Computed values

Calculations on the (112) face of Pd$_5$AlGe in P4/mmm, #123 with DFT (r2SCAN) yield an adsorption energy of whole H2S in r2SCAN of -0.83 eV.

With DFT (r2SCAN), we obtain for the (100) face of LaPdBi in F$\bar{4}$3m, #216 an adsorption energy of whole H2S in r2SCAN of -0.57 eV.

Calculations on the (100) surface of CaPtSi3 in I4mm with DFT (r2SCAN) yield an adsorption energy of whole H2S in r2SCAN of -0.56 eV.

Calculations on the (110) surface of Hf2Pd3Zn in P4mm with DFT (r2SCAN) yield an adsorption energy of whole H2S in r2SCAN of -0.80 eV.

With DFT (r2SCAN), we obtain for the (10$\bar{1}$0) face of Pd$_2$BiTe in P$\bar{6}$m2, #187 an adsorption energy of whole H2S in r2SCAN of -0.20 eV.

Calculations on the (510) surface of Mn3Pd7 in C2/m with DFT (r2SCAN) yield an adsorption energy of whole H2S in r2SCAN of -0.53 eV.

Calculations on the (111) face of NiRuGa$_2$ in P4/mmm, #123 with DFT (r2SCAN) yield an adsorption energy of whole H2S in r2SCAN of -0.86 eV.

With DFT (r2SCAN), we obtain for the (110) face of Ni$_3$Si$_4$ in C2/m, #12 an adsorption energy of whole H2S in r2SCAN of -0.45 eV.

With DFT (r2SCAN), we obtain for the (112) face of La$_2$Pd$_4$GaGe$_3$ in P$\bar{4}$m2, #115 an adsorption energy of whole H2S in r2SCAN of -0.68 eV.

Calculations on the (112) face of Hf$_3$Ni$_7$Si$_4$ in C2/m, #12 with DFT (r2SCAN) yield an adsorption energy of whole H2S in r2SCAN of -0.99 eV.

With DFT (r2SCAN), we obtain for the (102) surface of Cr3Pd13 in I4/mmm an adsorption energy of whole H2S in r2SCAN of -0.76 eV.

With DFT (r2SCAN), we obtain for the (100) face of NbWNi$_6$ in Pmm2, #25 an adsorption energy of whole H2S in r2SCAN of -0.92 eV.

With DFT (r2SCAN), we obtain for the (010) surface of BaPd4P2 in Cmmm an adsorption energy of whole H2S in r2SCAN of -0.61 eV.

With DFT (r2SCAN), we obtain for the (111) surface of Zr6PtGa in Pm-3 an adsorption energy of whole H2S in r2SCAN of -1.01 eV.

Calculations on the (114) surface of Pd2Pt5Zn in I4/mmm with DFT (r2SCAN) yield an adsorption energy of whole H2S in r2SCAN of -0.86 eV.

Calculations on the (310) face of W$_2$Ni$_3$Pt$_4$ in C2/m, #12 with DFT (r2SCAN) yield an adsorption energy of whole H2S in r2SCAN of -1.00 eV.